formula	method	work of interfacial separation [J/m^2]	shortest interfacial contact distance [Å]	junction contact potential [eV]
R-3m Ti5Al2C3(0001) deposited on P4/nmm zirconium silicon sulfide (001)	r²SCAN+rVV10	2.91	2.33	-0.04